crystal & space group & functional & energy of mixing from Cu2In2SSe3 and Cu2In2STe3 in the C2 structure [meV/atom] \\
\hline
ordered CuInS0.5TeSe0.5 & P1 & PET-MAD-S 1.6 (machine-learned potential) & 3.128 \\